## bare Ru(0001), tricarbonyl(2,3-dimethylbutadiene)ruthenium adsorbed on a full inhibitor layer of acetic acid (bound by AcOH → C2H3O2* + ½ H2; 7.6 per nm²), less one molecule per cell,, 1.57 nm² cell
r2SCAN+rVV10 results
remark: not checked against measurements
E_ads of the molecule (negative = bound): -0.54 eV

## bare amorphous HfO2, MoOCl4 adsorbed, 1.19 nm² cell
rev-vdW-DF2//r2SCAN+rVV10 results
remark: this method missed its lab check on desorption; one patch of a glass that a learned potential made; the adsorbed molecule has a nearly broken bond
E_ads of the molecule (negative = bound): -2.39 eV

## bare W(110), MoCl5 adsorbed on a full inhibitor layer of pentanenitrile (bound by BuCN → C5H8N* + ½ H2; 2.7 per nm²), 1.48 nm² cell
optB88-vdW//r2SCAN+rVV10 results
remark: not checked against measurements
E_ads of the molecule (negative = bound): -1.75 eV

## bare (100) face of TiN, HfCl4 adsorbed on a full inhibitor layer of ethanol (bound by EtOH → C2H5O* + ½ H2; 6.7 per nm²), less one molecule per cell,, A = 1.78 nm² per cell
optB88-vdW//r2SCAN+rVV10 results
remark: not checked against measurements; it binds more strongly between the inhibitors
E_ads of the molecule (negative = bound): -0.68 eV

## methylated amorphous SiO2 with 2.8 × 10¹⁴ Si-CH3/cm² and 1.4 × 10¹⁴ OH/cm² (SiOCH model), tris(acetylacetonato)ruthenium adsorbed on a full inhibitor layer of acetic acid (bound by AcOH + OH* → C2H3O2* + H2O; 0.7 per nm²), A = 1.45 nm² per cell
optB88-vdW//r2SCAN+rVV10 results
remark: not checked against measurements; crowded by its periodic images; one patch of a glass that a learned potential made; the slab may have a lower form
E_ads of the molecule (negative = bound): -1.43 eV

## amorphous Si3N4 surface with 4.3 NH2 nm⁻² and 4.3 NH nm⁻², dichlorodimethylsilane adsorbed, A = 1.16 nm² per cell
HSE06-D3(BJ)//r2SCAN+rVV10 results
remark: not checked against measurements; one patch of a glass that a learned potential made; the slab has a lower form
E_ads of the molecule (negative = bound): -0.78 eV

## Ru(0001) surface covered by disordered RuO2 with 3.8 OH/nm² (Ru native-oxide model), pyridine adsorbed, A = 1.57 nm² per cell
RPBE//r2SCAN+rVV10 results
remark: not checked against measurements; includes a rearrangement of the surface; its electronic state is in doubt; one patch of a glass that a learned potential made
E_ads of the molecule (negative = bound): -0.31 eV

## amorphous Al2O3 with 7.2 OH per nm², MoCl5 adsorbed on a full inhibitor layer of butylsilane (bound by SiH3(nBu) + H* → SiC4H11* + H2; 2.7 per nm²), 1.11 nm² cell
HSE06-D3(BJ)//r2SCAN+rVV10 results
remark: not checked against measurements; one patch of a glass that a learned potential made; the slab has a lower form
E_ads of the molecule (negative = bound): -1.27 eV

## bare Ir(111), MoO2Cl2 adsorbed, 1.02 nm² cell
r2SCAN+rVV10 results
remark: the adsorbed molecule has a nearly broken bond
E_ads of the molecule (negative = bound): -2.33 eV

## clean copper (111) surface, tricarbonyl(trimethylenemethane)ruthenium adsorbed on a full inhibitor layer of trichloro(propyl)silane (bound by Si(nPr)Cl3 → SiC3H7Cl2* + Cl*; 2.0 per nm²), A = 1.48 nm² per cell
optB88-vdW//r2SCAN+rVV10 results
remark: not checked against measurements
E_ads of the molecule (negative = bound): -0.68 eV

## bare Mo(110), Mo(CO)6 adsorbed on a full inhibitor layer of CF3COOH (bound by CF3COOH → C2OF3* + O* + ½ H2; 3.9 per nm²), less one molecule per cell,, 1.54 nm² cell
optB88-vdW//r2SCAN+rVV10 results
remark: not checked against measurements
E_ads of the molecule (negative = bound): -0.88 eV